{"formula": "Ba2PbBi2", "sg": "Immm", "xc": "DFT-PBEsol", "remark": "metallic, and in good metals electrons carry most of the heat", "Debye sound velocity [km s⁻¹]": 1.65, "max. P-wave velocity V_P over all directions [km s⁻¹]": 3.04, "slowest speed of sound in any crystal direction [km s⁻¹]": 1.11, "polycrystalline acoustic impedance [MRayl]": 21.6, "Cahill's glass limit of the phonon thermal conductivity at 300 K [W m⁻¹ K⁻¹]": 0.28}
{"formula": "BeLi2SiTe4", "sg": "I-4, tetragonal", "xc": "DFT-r2SCAN", "theoretical energy gap [eV]": 1.80}